DFT results

compound, space group, system, method, remark, result
Fe-Al-Pt compound Fe₉Al₂Pt, P3̄m1, -, hybrid DFT (HSE06), -, electronic density of states near the Fermi level (within about 0.4 eV) 0.455 states/eV per atom; spin polarization around the Fermi energy -45.60 %; maximum spin magnetic moment on a single atom 3.163 μB
Ir-Cu compound IrCu₁₁, P6̄2m, -, BEEF-vdW, -, electronic density of states near the Fermi level (within about 0.4 eV) 0.425 states/eV per atom
SnCu₂SiP₄, Ama2, -, DFT (LDA), "doubtful: the average over energy may be far from the value at the Fermi level itself, and can even change the other way", electronic density of states near the Fermi level (within about 0.4 eV) 0.336 states/eV per atom
Hf₄TiNbN₆ (hafnium titanium niobium nitride), P3m1, under +1.8% shear between [0001] and [11̄00], DFT (PBEsol), -, electronic density of states near the Fermi level (within about 0.4 eV) 0.332 states/eV per atom; ΔE vs. the undeformed cell 2.500 meV per atom; shear stress σ_s 4.099 GPa
InSb₂Al₂P₅, C222₁, -, DFT (PBEsol), -, electronic density of states near the Fermi level (within about 0.4 eV) 0.392 states/eV per atom
Hf₃NbO₈ (hafnium niobium oxide), Cmmm, +4.5% uniaxial deformation along [010], optPBE-vdW, -, electronic density of states near the Fermi level (within about 0.4 eV) 0.399 states/eV per atom
Ni2Al, Pnma, -, DFT (PBEsol), -, electronic density of states near the Fermi level (within about 0.4 eV) 0.615 states/eV per atom
CuPTe₃, P4₂/mnm, "(001) biaxial strain, ε = -2.25%", DFT (PBEsol), -, electronic density of states near the Fermi level (within about 0.4 eV) 0.449 states/eV per atom
La-Co-Zn-Cd compound La₂Co₂ZnCd, P3̄m1, with the lattice vectors of La₂Pd₂ZnCd, r²SCAN+rVV10, -, electronic density of states near the Fermi level (within about 0.4 eV) 1.164 states/eV per atom; spin polarization around the Fermi energy -39.59 %; maximum spin magnetic moment on a single atom 1.686 μB
MnFe8Co2Ni, Pmm2, on the lattice of MnFe8Pt2Ni, HSE12, -, electronic density of states near the Fermi level (within about 0.4 eV) 0.284 states/eV per atom; spin polarization around the Fermi energy -41.03 %; maximum spin magnetic moment on a single atom 3.822 μB
Ag5Al2, C2/c, -, DFT (PBEsol), -, electronic density of states near the Fermi level (within about 0.4 eV) 0.270 states/eV per atom
VRu₅ZrN₇ (vanadium ruthenium zirconium nitride), R3m, -, r²SCAN+rVV10, -, electronic density of states near the Fermi level (within about 0.4 eV) 0.530 states/eV per atom; spin polarization around the Fermi energy 9.64 %; maximum spin magnetic moment on a single atom 1.192 μB
In₅BiS₂Te₇, Cm, -, DFT (LDA), -, electronic density of states near the Fermi level (within about 0.4 eV) 0.229 states/eV per atom
Y-Pt-Ni-Pd compound YPtNi₃Pd, Imma, -, hybrid DFT (HSE06), -, electronic density of states near the Fermi level (within about 0.4 eV) 0.668 states/eV per atom
TiCo₆Ge₆ (titanium cobalt germanide), P6/mmm, -, DFT (r2SCAN), -, electronic density of states near the Fermi level (within about 0.4 eV) 0.631 states/eV per atom
Pt2Ag5Au5, Pmmm, "+2% uniaxial strain along [010], other dimensions held", vdW-DF-C09, -, electronic density of states near the Fermi level (within about 0.4 eV) 0.379 states/eV per atom
Pb₃Ta₃C₄Ge₂, Pmm2, -, hybrid DFT (HSE06), -, electronic density of states near the Fermi level (within about 0.4 eV) 0.369 states/eV per atom
Sc8AlInBi2N4, Imm2, +1% biaxial strain in the (001) plane, DFT (PBEsol), -, electronic density of states near the Fermi level (within about 0.4 eV) 0.489 states/eV per atom; ΔE vs. the undeformed cell 2.143 meV per atom; average of the two in-plane principal stresses (tension taken as positive) 2.027 GPa
Ba3CaTa4Ir4, I4mm, "+2.4% uniaxial strain along [100], other dimensions held", DFT (PBEsol), -, electronic density of states near the Fermi level (within about 0.4 eV) 0.840 states/eV per atom; ΔE vs. the undeformed cell 6.552 meV per atom; applied uniaxial stress (σ > 0 for tension) 3.407 GPa
Ag-Au-Cu-Sn compound AgAu₇CuSn₂, Cm, -1.5% uniaxial deformation along [100], hybrid DFT (HSE06), -, electronic density of states near the Fermi level (within about 0.4 eV) 0.268 states/eV per atom; ΔE vs. the undeformed cell 0.312 meV per atom; applied uniaxial stress (σ > 0 for tension) -0.423 GPa
Hf3V2O10, R-3m, -, DFT (r2SCAN), -, electronic density of states near the Fermi level (within about 0.4 eV) 0.304 states/eV per atom; spin polarization around the Fermi energy 99.68 %; maximum spin magnetic moment on a single atom 1.137 μB
TaRuSi, Pnma, on the lattice of TaCoSi, DFT (r2SCAN), -, electronic density of states near the Fermi level (within about 0.4 eV) 0.539 states/eV per atom
MoFeGa, Imm2, spins parallel, WC, -, electronic density of states near the Fermi level (within about 0.4 eV) 0.731 states/eV per atom; maximum spin magnetic moment on a single atom 0.000 μB
Ni-Au-Cu-In compound Ni₂AuCuIn₈, P422, under +2.25% shear between [001] and [110], DFT (r2SCAN), -, electronic density of states near the Fermi level (within about 0.4 eV) 0.406 states/eV per atom; ΔE vs. the undeformed cell 0.375 meV per atom; shear stress σ_s 0.272 GPa